Formula  Symmetry  System  Method  Remark  Result
B2 IrAl  -  substitutional gallium impurity at the iridium site, 1/16 substitution  MACE-MPA-0 (machine-learned potential)  -  substitution energy 2.71 eV
Mg3AgCu2  P4/mmm, #123  (110) facet, film 4.4 angstroms in thickness  GGA-PBEsol  -  surface energy 0.97 J/m²
MgTiFe4  F-43m, #216  substitutional manganese impurity at the magnesium site, 1/4 substitution  MVS  doubtful  density of states within about 0.4 eV of the Fermi level 0.720 states/eV per atom; spin polarisation near the Fermi level -57.44 %; net spin moment of the cell 35.41 μB; largest spin moment on one atom 3.539 μB
HfSnS2  R-3m, #166  neutral sulfur vacancy, simulation box of 36 atoms  HSE  -  density of states within about 0.4 eV of the Fermi level 0.398 states/eV per atom